Computed values

ωB97M(2)//PBE0-D3(BJ) run on gas-phase reaction InCl2(OEt) → InCl2(OH) + C2H4 (remark: not checked against measurements) finished: ΔrH(298 K) = 55.4 kJ mol⁻¹
CCSD(T)//ωB97X-D3(BJ) run on vapor-phase ligand metathesis of IrF6 with Al(CH3)2Cl giving IrClF5 and Al(CH3)2F (remark: not checked against measurements; strong spin-orbit coupling is left out) finished: reaction enthalpy ΔH_r (298 K) = -65.1 kJ mol⁻¹
r²SCAN-D4//PBE0-D3(BJ) run on gas-phase reaction BMe2(NHtBu) → BMe2(NH2) + Me2C=CH2 (remark: not checked against measurements) finished: ΔrH(298 K) = 54.0 kJ mol⁻¹
ωB97M-V//ωB97X-D3(BJ) run on gas-phase reaction RuO4 + Si(NH2)(OSiH3)3 → RuO3(OSi(OSiH3)3)(NH2), second reactant: a molecular model of an amino group on oxide; surface modeled: silicon oxynitride (remark: not checked against measurements; a species has a lower, rearranged form) finished: reaction enthalpy ΔH_r (298 K) = 35.6 kJ mol⁻¹, Gibbs free energy of the products relative to the reactants at 100 °C and 1 bar = 106.2 kJ mol⁻¹, Gibbs free energy of the products relative to the reactants at 200 °C and 1 bar = 125.5 kJ mol⁻¹, Gibbs free energy of the products relative to the reactants at 300 °C and 1 bar = 144.5 kJ mol⁻¹, Gibbs free energy of the products relative to the reactants at 400 °C and 1 bar = 163.5 kJ mol⁻¹
CCSD(T)//PBE0-D3(BJ) run on gas-phase reaction Al(C2H5)2(EtCp) → AlH(C2H5)(EtCp) + C2H4 (remark: the same calculation in ωB97M-V missed its lab check) finished: heat of reaction, ΔH, at 298 K = 110.6 kJ mol⁻¹
optB88-vdW//PBE0-D3(BJ) run on the gas-phase reaction AlH2(CH3CH(CH3)O) → AlH2 + CH3CH(CH3)O (remark: not checked against measurements) finished: heat of reaction, ΔH, at 298 K = 465.2 kJ mol⁻¹
r²SCAN-D4//PBE0-D3(BJ) run on gas-phase reaction AlH(CH3)Cl → Al(CH3)Cl + H (remark: not checked against measurements) finished: heat of reaction, ΔH, at 298 K = 335.2 kJ mol⁻¹
ωB97M-V//PBE0-D3(BJ) run on gas-phase reaction AsH2(tBu) + H2O → AsH(tBu)(OH) + H2 (remark: not checked against measurements) finished: ΔrH(298 K) = 25.2 kJ mol⁻¹, ΔG (298 K, 1 bar) = 33 kJ mol⁻¹, ΔG (500 K, 1 bar) = 38 kJ mol⁻¹, ΔG (700 K, 1 bar) = 42 kJ mol⁻¹
r²SCAN-D4//PBE0-D3(BJ) run on gas-phase reaction Si(iPr)(NMe2)3 → SiH(NMe2)3 + propene (remark: not checked against measurements) finished: ΔrH(298 K) = 113.9 kJ mol⁻¹
PBE0-D3(BJ)//ωB97X-D3(BJ) run on gas-phase ligand exchange Si(CH3)3(N(CH3)2) + Si2H6 → SiH(CH3)3 + CH3N(CH3)SiH2SiH3 (remark: not checked against measurements) finished: reaction enthalpy ΔH_r (298 K) = 14.9 kJ mol⁻¹
r²SCAN-D4//ωB97X-D3(BJ) run on gas-phase addition of H2O to OsO4 to form OsO3(OH)2 (remark: not checked against measurements) finished: reaction enthalpy ΔH_r (298 K) = 59.8 kJ mol⁻¹
ωB97M(2)//PBE0-D3(BJ) run on gas-phase reaction P(NEtMe)3 + NH3 → P(NH2)(NEtMe)2 + HNEtMe (remark: not checked against measurements) finished: ΔrH(298 K) = 9.6 kJ mol⁻¹
r²SCAN-D4//ωB97X-D3(BJ) run on the gas-phase abstraction Al(CH3CH(CH3)O)(CH3)2 + CH3 → Al(CH3CH(CH2)O)(CH3)2 + CH4 finished: reaction enthalpy ΔH_r (298 K) = -11.4 kJ mol⁻¹
r²SCAN-D4//ωB97X-D3(BJ) run on gas-phase reaction HCl + cyclo[OSiH2OSiH2OSiH2OSiH2] → HOSiH2OSiH2OSiH2OSiH2Cl, second reactant: a molecular model of a siloxane ring of four Si; surface modeled: silica (remark: not checked against measurements) finished: reaction enthalpy ΔH_r (298 K) = 8.4 kJ mol⁻¹
PBE0-D3(BJ) run on the gas-phase reaction Mg(OMe)2 → MgH(OMe) + HCHO (remark: not checked against measurements) finished: ΔrH(298 K) = 196.5 kJ mol⁻¹, reaction entropy at 298 K and 1 bar = 140 J/(mol K)
PBE0-D3(BJ) run on gas-phase reaction Zn(iPr-amd)2 + H2O → Zn(OH)(iPr-amd) + HiPr-amd, iPr-amd: N,N'-diisopropylacetamidinato (remark: not checked against measurements) finished: ΔrH(298 K) = 50.7 kJ mol⁻¹, reaction entropy at 298 K and 1 bar = 59 J/(mol K)